Calculated properties

- monoclinic HfO<sub>2</sub> in P2<sub>1</sub>/c, W–vacancy defect pair (W<sub>Hf</sub>–V<sub>O</sub>), charge -2, spin 1, on the O site with 3 Hf at a mean 2.08 Å, about C1 symmetry, nucleus: Hf with 7 O at 2.04 to 2.25 Å, 3.83 Å from the atom with the most spin: DD-PBE0 on HSE06 geometries (remark: hardly checked against measurements for such a metal; the ground state is unsure; the isotropic part lacks core polarization) ¹⁷⁷Hf Fermi contact hyperfine interaction 6.37 MHz, dipolar ¹⁷⁷Hf hyperfine coupling constant T (A∥ = a<sub>iso</sub> + 2T) -0.25 MHz